DFT results

| Crystal | Case | Method | Remark | Result |
|---|---|---|---|---|
| EtOH adsorbed on hydroxylated bixbyite Y2O3(111), with 3.1 bridging OH per nm² | coverage 0.52 per nm², intact | r2SCAN+rVV10 | at best metastable, as a reacted form is lower in r2SCAN+rVV10; a bond of the surface opens | distortion energy of the surface on adsorption 0.29 eV; distortion energy of the adsorbate, E_dist,ads 0.11 eV; ΔE_int of the deformed adsorbate and slab -1.61 eV; nonlocal dispersion contribution to the adsorption energy -0.22 eV |
| oxidative addition reaction RhCl(CO) + NH₃ → RhH(NH₂)Cl(CO) in the gas phase | - | transition-state theory with Eckart tunneling on ωB97M-V//ωB97X-D3(BJ) | this method missed its lab check on rates; needs a change of spin, so may be far slower; may be far slower at low pressure | decadic logarithm of the infinite-pressure rate coefficient in cm³ s⁻¹ molecule⁻¹ for the singlet route at 100 °C -19.6; decadic logarithm of the infinite-pressure rate coefficient in cm³ s⁻¹ molecule⁻¹ for the singlet route at 200 °C -18.1; decadic logarithm of the infinite-pressure rate coefficient in cm³ s⁻¹ molecule⁻¹ for the singlet route at 300 °C -17.2; decadic logarithm of the infinite-pressure rate coefficient in cm³ s⁻¹ molecule⁻¹ for the singlet route at 400 °C -16.4 |
| adlayer of N* on ScSi(010) (Sc/Si termination, c < a < b) | 1.16 nm² of surface per periodic cell | optB88-vdW//rev-vdW-DF2 | not checked against measurements; the surface itself rearranges; lies above a mixture of thinner and denser layers in rev-vdW-DF2 | mean energy of formation per adsorbate from N₂(g) at 6.9 per nm² -1.26 eV; mean energy of formation per adsorbate from N₂(g) at 8.6 per nm² -1.38 eV |
| InGaZnO₄ quenched into the amorphous state at 270 K ps⁻¹ | O atom (bonded to 1 In and 2 Zn at 1.89 to 2.09 Å), non-defective cell, melt-quench realization 2 | r2SCAN with semicore states | such values missed their lab check; a learned potential made the glass | ¹⁷O quadrupole coupling constant (C_Q) 1.73 MHz |
| bare Ru(0001) | HfI4 adsorbed on a full inhibitor layer of butanal (bound by butanal → C4H7O* + ½ H2; 3.8 per nm²), 1.57 nm² cell | r2SCAN+rVV10 | it binds more strongly between the inhibitors | shortest distance from the molecule's I to an inhibitor's O 3.46 angstrom; precursor Hf height above the top non-hydrogen atom of the undisturbed layer 2.5 angstrom; q_Bader of the adsorbed molecule 0.04 e |
| amorphous In-Ga-Zn oxide (In:Ga:Zn = 5:1:6) | O atom (neighbours Zn at 2.05 Å (which has 4 O), Zn at 2.06 Å (4 O), In at 2.22 Å (5 O), In at 2.28 Å (5 O); H at 2.14 Å; 2.14 Å from the defect) at interstitial H (charge 0; as H on metal; nearest metals Zn at 1.8 Å, Zn at 1.9 Å, In at 2.1 Å, Zn at 2.1 Å and In at 3.2 Å) | HSE06 on r2SCAN geometries | a learned potential made the glass; the structure isn't a minimum in HSE06; this form is never the stable one in HSE06 | s-orbital spin population in the atom's PAW sphere 0.008 electrons; p spin population ρp inside the atom's PAW sphere 0.176 electrons |
| diamond cubic Si | Y at a substitutional site, net spin moment: 1 μB for charge 0, 0 μB for charge -1 | HSE06 | such barriers missed their lab check, and real ones can be far lower | Marcus barrier height for electron trapping at the defect with charge 0 0.46 eV; Eb (Marcus), hole capture, q = -1 0.22 eV |
| reactant complex of the gas-phase oxidative addition Rh(Me-amd)(CO) + HCl → RhH(Me-amd)Cl(CO) | singlet; Me-amd: N,N'-dimethylacetamidinate | PW6B95-D3(BJ)//ωB97X-D3(BJ) | not checked against measurements | ΔH_298 with respect to the isolated reactants -62.1 kJ mol⁻¹ |